According to r2SCAN+rVV10, single Y atom on free-standing ML 1T-PtSe<sub>2</sub> with a top-bottom Se vacancy pair at the shortest possible separation (remark: this method missed its lab check; a lower state that displaces an atom of the sheet isn't counted) has a −ΔE<sub>ads</sub> at the most stable site, relative to the free atom of 7.34 eV, a lowest-energy-site energy with respect to bulk yttrium of -3.01 eV and an energy relative to an adatom on the pristine sheet at its deepest site of -2.77 eV.